DFT results

Task: estimate the r2SCAN on HSE06 geometries result for a defect pair of Fe at the Ga position and Be at the Ga position (FeGa–BeGa) in GaN (charge -1, spin 5/2, about C1 symmetry, nucleus: Fe with 4 N at 1.95 to 1.99 Å, part of the defect and with the most spin) (remark: transition-metal guests' couplings missed their lab check; the orbital term is left out, and may be large).
Answer: isotropic ⁵⁷Fe hyperfine coupling a -10.5 MHz and axial ⁵⁷Fe hyperfine coupling b (A∥ = a + 2b) 0.07 MHz

Task: estimate the r²SCAN result for substitutional Cu on an Ga site near the amorphous Al2O3/amorphous InGaZnO4 interface (5-coordinated site (all O) in amorphous InGaZnO4, 0.5 Å away from interface 2) (remark: one site in one model; one charge is only metastable; the glass itself may hold the carrier).
Answer: transition level above valence band of amorphous InGaZnO4 (-1/-2) 2.22 eV

Task: estimate the ωB97X-D3(BJ) result for an intermediate of the gas-phase ligand exchange Co(CH2CHCH2)(CO)3 + Al(CH3)3 → Co(CH3)(CO)3 + Al(CH2CHCH2)(CH3)2 (singlet, with both the old and the new bonds).
Answer: Co-C distance (bond that the reaction breaks) 2.02 Å, Co-C Mayer bond order (bond that the reaction breaks) 0.94, Al-C distance (bond that the reaction breaks) 2.00 Å, Al-C Mayer bond order (bond that the reaction breaks) 0.89, Co-C distance (bond that the reaction forms) 2.39 Å and Co-C Mayer bond order (bond that the reaction forms) 0.24

Q: What does transition-state theory on HSE06-D3(BJ)//r2SCAN+rVV10 give for the reaction N-H* + WF6 → N-WF5* + HF (first ligand exchange) on α-cristobalite SiO2(101) functionalized with 4.9 NH2 groups per square nanometer (periodic cell with a 1.63 nm² cross section) (remark: r2SCAN+rVV10 missed its lab check on barriers; the products lie above the transition state; the surface is metastable, as it has a lower form)?
A: The log10 of the rate of crossing the barrier in s⁻¹ (from the gas at 1 Torr, per free site, 100 °C) is 1.7, the log10 of the rate of crossing the barrier in s⁻¹ (from the gas at 1 Torr, per free site, 200 °C) is 1.2, the log10 of the rate of crossing the barrier in s⁻¹ (from the gas at 1 Torr, per free site, 300 °C) is 1.0, the log10 of the rate of crossing the barrier in s⁻¹ (from the gas at 1 Torr, per free site, 400 °C) is 0.8, the log10 of the rate constant of crossing the barrier in s⁻¹ (from the adsorbed state, 100 °C) is 3.7 and the log10 of the rate constant of crossing the barrier in s⁻¹ (from the adsorbed state, 200 °C) is 5.6.

Task: estimate the r²SCAN result for WC in P-6m2 (WC-type structure, in tension along [10-11], other stresses relaxed).
Answer: strain energy (at 1% tensile strain) 2.2 meV/atom, strain energy (at 2.5% tensile strain) 13.2 meV/atom, strain energy (at 5% tensile strain) 50.2 meV/atom, strain energy (at 7.5% tensile strain) 105.5 meV/atom, strain energy (at 10% tensile strain) 173.8 meV/atom and strain energy (at 12.5% tensile strain) 248.1 meV/atom

Q: What does r²SCAN give for an O vacancy with added H near the interface of HfO2/SiO2 on Si(001) (model 2) (2.6 Å into the amorphous SiO2 from interface 1, the upper (001) face of Si against SiO2) (remark: one site in one model; this method missed its lab check)?
A: The Si-H bond length (charge state 0) is 1.464 Å, the harmonic Si-H stretch wavenumber (charge state 0) is 2321 cm-1, the anharmonic Si-H stretch wavenumber (charge state 0) is 2257 cm-1, the harmonic Si-D stretch wavenumber (charge state 0) is 1670 cm-1 and the anharmonic Si-D stretch wavenumber (charge state 0) is 1637 cm-1.

Task: estimate the r²SCAN result for Sn at the Σ3 (112)[1-10] symmetric tilt grain boundary in fcc Rh (substituting for Rh, 5.65 solute atoms per nm²).
Answer: shortest Sn-Rh distance 2.68 Å, shortest Sn-Sn distance 2.69 Å, Bader charge of the Sn solute 0.70 e and expansion normal to the boundary, relative to the clean one 0.21 Å

Task: estimate the HSE06 ΔSCF on r2SCAN geometries result for a Ga atom (neighbours O at 1.79, 1.82, 1.84 and 1.90 Å; nearest metal In at 2.83 Å; 2.52 Å from the defect) at an O vacancy (charge +2; the missing O was bonded to 2 In, 1 Ga and 1 Zn; nearest metals Zn at 2.0 Å, Ga at 2.5 Å, In at 2.6 Å, In at 2.7 Å and Ga at 2.8 Å) in amorphous mixed oxide of indium, gallium and zinc in the atomic proportions 2:1:2 (remark: not checked against measurements; a learned potential made the glass; without the cell's charged background, about 0.2 eV higher per unit of positive charge).
Answer: core-level Ga 2p binding-energy shift (relative to its element's mean in the defect-free film) 0.27 eV

Q: What does transition-state theory with Eckart tunneling on ωB97M-V//ωB97X-D3(BJ) give for the gas-phase addition of GeH4 to MoO2Cl2 to form Mo(GeH3O)(OH)Cl2 (remark: not checked against measurements; needs a change of spin, so may be far slower; may be far slower at low pressure; a path in another spin may be far faster)?
A: The log10 of the rate constant in cm³ molecule⁻¹ s⁻¹ (100 °C, singlet path, high-pressure limit) is -38.5, the log10 of the rate constant in cm³ molecule⁻¹ s⁻¹ (200 °C, singlet path, high-pressure limit) is -33.2, the log10 of the rate constant in cm³ molecule⁻¹ s⁻¹ (300 °C, singlet path, high-pressure limit) is -29.7 and the log10 of the rate constant in cm³ molecule⁻¹ s⁻¹ (400 °C, singlet path, high-pressure limit) is -27.3.

Q: What does r2SCAN+rVV10 give for a free-standing (011) slab of polar orthorhombic (Pca21) ZrO2 with 8 cation layers (unpassivated film, in-plane lattice biaxially strained by -1.5%, c is the polar axis) (remark: not checked against measurements; it may have no barrier to the lower form; only metastable)?
A: The mean bond length of O bound to 2 cations (at the polarization's negative face) is 2.01 Å, the mean Bader charge of O bound to 2 cations (at the polarization's negative face) is -1.25 e, the mean bond length of O bound to 3 cations (at the polarization's negative face) is 2.13 Å and the mean Bader charge of O bound to 3 cations (at the polarization's negative face) is -1.31 e.

Q: What does TASK give for a Ga dangling bond (backed by three N) with Ge in place of the Ga near the interface of SiO2 on the polar faces of Al0.25Ga0.75N (0.6 Å into the Al0.25Ga0.75N from interface 1, the metal face, (0001), of Al0.25Ga0.75N against SiO2) (remark: one site in one model; includes a wider rearrangement of the stack; the same calculation in HSE06 missed its lab check)?
A: The transition level above valence band of Al0.25Ga0.75N (+2/+1) is 0.83 eV and the transition level above valence band of Al0.25Ga0.75N (+1/0) is 1.33 eV.

Q: What does optB86b-vdW on r2SCAN geometries give for Mn solute in B2Hf in #191 (chemical potentials bounded by the elemental phases or spontaneous vacancy formation, competing compounds not considered) (remark: the same calculation in r2SCAN missed its lab check; may not be converged with the cell's size; this route is in doubt)?
A: The equilibrium activation energy of diffusion by Hf vacancies, from its most stable site (Hf-rich) is 10.01 eV and the equilibrium activation energy of diffusion by Hf vacancies, from its most stable site (B-rich) is 6.89 eV.

Q: What does rev-vdW-DF2 give for the reaction Ir(MeCp)(cod)* + H* → Ir(cod)* + MeCpH* on Ir(100) (MeCpH: 1-methylcyclopentadiene, cod: 1,5-cyclooctadiene) (remark: this method missed its lab check; the path may rise further; only an estimate, as no saddle converged)?
A: The activation barrier from the separately adsorbed reactants is 0.08 eV.

Q: What does LAK on r2SCAN geometries give for a Ga atom (bonded to 4 O at 1.81 to 1.86 Å) in amorphous Ga2O3 (a-Ga2O3) (no defects, quench #5) (remark: such values missed their lab check; a learned potential made the glass)?
A: The quadrupole coupling C_Q of ⁷¹Ga is 11.1 MHz.

Task: estimate the HSE06 on r2SCAN geometries result for an O atom (bonded to 1 Ga and 3 Zn; 2.92 Å from the defect) at an O vacancy (charge 0; the missing O was bonded to 4 Zn; nearest metals Zn at 1.7 Å, Zn at 1.8 Å, Zn at 2.0 Å, Zn at 3.1 Å and Zn at 3.3 Å) in amorphous Ga-Zn oxide (Ga:Zn = 1:2) (remark: such values missed their lab check; a learned potential made the glass).
Answer: quadrupole coupling C_Q of ¹⁷O 3.70 MHz

Q: What does RPBE//rev-vdW-DF2 give for Mo(CO)6 adsorbed on Si-terminated tetragonal MoSi2(112) precovered with 3.6 N(CH3)2 per nm² (simulation cell of 1.65 nm² in the surface plane) (remark: the same calculation in rev-vdW-DF2 missed its lab check on clean surfaces)?
A: The adsorption energy (negative if bound) is 0.29 eV.

Task: estimate the PBE0-D3(BJ)/SMD//B3LYP-D4 with no outer waters result for the aqueous conversion of [MoO(NO3)(OH)2(H2O)2] (distorted octahedral, doublet, ligand bound by 1 O) to [MoO(NO3)(OH)2(H2O)] (octahedral, doublet, ligand bound by 2 O) (balanced by liquid water; ligand, in any protonation state: nitrate) (remark: not checked against measurements).
Answer: standard Gibbs energy change at 25 °C -5.4 kJ/mol

Task: estimate the ωB97M-V/SMD//B3LYP-D4 with no outer waters result for the aqueous conversion of [Ge(C3H2O4)2(OH)(H2O)]⁻ (octahedral, singlet, ligand bound by 4 carboxyl O) to [Ge(C3H2O4)2(OH)]⁻ (trigonal bipyramidal, singlet, ligand bound by 4 carboxyl O) (balanced by liquid water; ligand, in any protonation state: malonate) (remark: not checked against measurements).
Answer: standard Gibbs energy change at 25 °C 8.0 kJ/mol

Q: What does r²SCAN give for an ordered substitutional alloy with S occupying 1/8 of the N sites in NTi in #225 (neutral Ti8N7S cell of symmetry Fm-3m, in tension along [100], other stresses relaxed) (remark: not checked against measurements; earlier instabilities weren't tested; the pure host has one before its peak)?
A: The ideal tensile strength (first peak of the true stress) is 29.4 GPa, the engineering tensile strain at the peak stress is 15 % and the change in the ideal tensile strength from the pure host's is -7.8 %.

Task: estimate the ωB97X-D3(BJ) result for the reactant complex of the gas-phase ligand exchange PtH(MeCp)(CH3)2 + BH3 → PtH2(MeCp)(CH3) + BH2CH3 (singlet).
Answer: Pt-C distance (bond that the reaction breaks) 2.06 Å, Pt-C Mayer bond order (bond that the reaction breaks) 0.96, B-H distance (bond that the reaction breaks) 1.20 Å, B-H Mayer bond order (bond that the reaction breaks) 0.98, Pt-H distance (bond that the reaction forms) 2.86 Å and Pt-H Mayer bond order (bond that the reaction forms) 0.00

Task: estimate the HSE result for B in an interstitial position (B_i) in AsIn (net charge +1 e) (remark: from a small supercell, whose images affect the defect strongly).
Answer: distance from B to As (the nearest As) 1.84 Å, stretching force constant between B and As (the nearest As) 24.7 eV/Å², distance from B to In (the nearest In) 2.25 Å, stretching force constant between B and In (the nearest In) 9.5 eV/Å², distance from B to In (the 2nd to 4th nearest In) 3.14 Å and stretching force constant between B and In (the 2nd to 4th nearest In) 0.2 eV/Å²

Q: What does rev-vdW-DF2 give for SiH3SiHSiH3 adsorbed on Ni/Si-terminated NiSi(111) precovered with 1.3 iPr-amd per nm² (1.54 nm² cell, iPr-amd: N,N'-diisopropylacetamidinate) (remark: an adsorbed state may be short-lived)?
A: The net Bader charge on the adsorbate is -0.15 e, the work function change on adsorption is 0.23 eV and the highest harmonic wavenumber of the adsorbate is 2160 cm-1.

Q: What does HSE give for Mn at the Si position (MnSi) in sinoite (N2OSi2) (total magnetic moment 4 μB for q = -1 and 5 μB for q = -2) (remark: such values missed their lab check)?
A: The emission width at 0 K (electron capture at charge -1) is 0.59 eV and the emission width at 0 K (hole capture at charge -2) is 0.58 eV.

Task: estimate the r2SCAN+rVV10 result for one Ar atom on free-standing graphene with a ten-atom hole (two fused rings) whose 8 rim atoms each carry one H (at the transition state for permeation).
Answer: widening of the opening (mean in-plane move of the nearest H atoms away from the guest) 0.12 Å